rev-vdW-DF2 predicts that Al(acac)I adsorbed on Al/Ni-terminated NiAl(110) (acac: acetylacetonate) (remark: some starts fell apart, so it may be short-lived) has a shortest bond from adsorbate Al to surface Ni of 2.31 Å, a shortest bond from adsorbate Al to surface Al of 3.17 Å, a shortest bond from adsorbate I to surface Al of 3.16 Å, a longest C-C bond length within the adsorbate of 1.49 Å, a longest Al-O bond length within the adsorbate of 1.84 Å and a C-O bond length within the adsorbate of 1.30 Å.